Calculated properties

r²SCAN gives Y5Al4 (P21/c) a free-carrier plasma frequency of 1.62 eV, a Fermi-surface rms average of vF of 1.81 ×10⁵ m/s, a bulk resistivity × electron mean free path of 37.1 ×10⁻¹⁶ Ω m², a lowest free-carrier plasma energy of 1.43 eV, a largest intraband plasma frequency of 1.81 eV and a resistivity–mean free path product along the best axis of 29.4 ×10⁻¹⁶ Ω m².
r²SCAN predicts that Ti5NbIn4 (P4/mmm) has a free-carrier plasma frequency of 2.65 eV, a Fermi-surface rms average of vF of 2.89 ×10⁵ m/s, a bulk resistivity × electron mean free path of 22.7 ×10⁻¹⁶ Ω m², a lowest free-carrier plasma energy of 0.85 eV, a largest intraband plasma frequency of 3.19 eV and a resistivity–mean free path product along the best axis of 15.8 ×10⁻¹⁶ Ω m².